DFT results

[r2SCAN] W-doped InGaZnO₄ (R3m, 6.25% of In sites, 7.7×10²⁰ cm⁻³), crystal with Ga and Zn in separate layers, periodic array of neutral dopants, at the undoped r2SCAN lattice, site symmetry 3m, no spin-orbit coupling (remark: not checked against measurements; dopant states pin the Fermi level, so the carrier count is an estimate): projection of the CBM state onto W = 4.4 %, spin splitting at the bottom of the conduction band (E_minority − E_majority) = 0.054 eV
[TASK on r²SCAN geometries] W-doped In₂O₃ (Ia-3, 9.5×10²⁰ cm⁻³, 3.12% of In sites substituted), ordered array of neutral impurities, 6 nearest-neighbor O, pure host's r2SCAN lattice, local symmetry 2, spin-orbit coupling neglected (remark: not checked against measurements; another form is close in energy, and other methods may prefer it): projection of the CBM state onto W = 2.7 %, spin splitting at the bottom of the conduction band (E_minority − E_majority) = 0.061 eV
[r2SCAN] InGaZnO4 (R3m) with W on 25% of the In sites (3.1×10²¹ cm⁻³), crystal with Ga and Zn in separate layers, periodic array of neutral dopants, at the undoped r2SCAN lattice, no spin-orbit coupling (remark: not checked against measurements; dopant states pin the Fermi level, so the carrier count is an estimate): projection of the CBM state onto W = 9.7 %, spin splitting at the bottom of the conduction band (E_minority − E_majority) = 0.189 eV